DFT results

## oxygen interstitial close to the amorphous ZrO₂/amorphous Al₂O₃ interface, 1.5 Å from interface 1 in the amorphous Al₂O₃ layer, with 1 Al and 3 Zr nearest neighbors at charge +2 versus 3 Al and 1 Zr at charge -2
TASK results
remark: one site in one model; one charge is only metastable; the glass itself may hold the carrier; the defect moves or rebonds away from this site; its depth differs with its charge; the same calculation in HSE06 missed its lab check
(+1/0) charge transition level above the VBM of amorphous ZrO₂: -0.53 eV